Computed values

HSE06 run on HfRaSe₃ in Pnma, No. 62 finished: theoretical minimum direct band gap = 0.66 eV, bandgap calculated with spin–orbit coupling (SOC) = 0.49 eV
HSE06 run on Na2ZnPbSn4 in Cc finished: theoretical minimum direct band gap = 0.60 eV